[HSE03] ordered TiGa0.5Al1.5 (space group No. 166) (remark: without LO-TO splitting): highest zone-center phonon frequency = 546 cm-1
[PBEsol+DMFT] FeCoNi3 (space group R3m): largest lasting moment of a d shell in the paramagnet = 1.975 μB, largest instantaneous moment of a d shell = 2.464 μB
[mTASK] Mg3SnSi2O8 (space group C2/m), +2% biaxial strain in the (100) plane: computed smallest direct gap = 3.966 eV
[HSE06] stannic oxide (space group No. 227), -3.6% uniaxial strain along [110]: density = 5.735 g/cm³, mean distance to the nearest neighbour = 2.076 Å, shortest distance from O to its first shell of neighbours = 2.067 Å, longest distance from O to its first shell of neighbours = 2.100 Å, mean transverse strain = 0.827 %; vs expt.: unstrained SnO2 (P42/mnm): density 7 g/cm³ (288 to 298 K)
[r²SCAN] Hg2Sn2STe3 (space group No. 47): volume = 28.2 Å³/atom
[r²SCAN] Ta8Ru (space group No. 139), +3% biaxial strain in the (100) plane: lattice constant c = 3.346 Å, density = 15.90 g/cm³, mean distance to the nearest neighbour = 2.838 Å, shortest distance from Ta to its first shell of neighbours = 2.822 Å, longest distance from Ta to its first shell of neighbours = 3.425 Å, strain normal to the (100) plane = -3.189 %
[RPA@r2SCAN] Mg2GaO4 (space group No. 139): formation energy = -1.95 eV/atom
[HSE06] ScInAlN3 (space group P3m1), -2.4% uniaxial strain along [0001]: computed smallest direct gap = 2.063 eV
[r²SCAN] Fe2Pd3Pt2Ni (space group No. 38), -4.5% uniaxial strain along [010], other dimensions held: density of states within about 0.2 eV of the Fermi level = 0.796 states/eV per atom, spin polarisation near the Fermi level = -51.42 %, largest spin moment on one atom = 3.182 μB, uniaxial stress, positive in tension = -20.53 GPa
[LDA+SOC] TiMnPd6 (space group P4/mmm): computed band gap = 0.00 eV
[EAM (force field)] FeCo2Ni (space group No. 123): lowest optical phonon at the zone centre (negative if imaginary) = 202.1 cm⁻¹
[PBEsol+SOC] HoGa2 (space group Fd-3m), on the lattice of HoAl2: density of states within about 0.2 eV of the Fermi level = 1.641 states/eV per atom, largest spin moment on one atom = 3.408 μB, largest orbital moment on one atom, in size = 3.758 μB; vs expt.: unstrained HoGa2 (P6/mmm): ordered moment 9.5 μB (for Ho, 4.2 K)